| Formula | Space group | Case | Theory | Theoretical band gap E_g [eV] |
|---|---|---|---|---|
| CrPt12Zn3 | P4/mmm | -0.5% biaxial strain in the (001) plane | r2SCAN | 0.00 |
| WTi2Ge3 | Amm2 | - | TASK | 0.00 |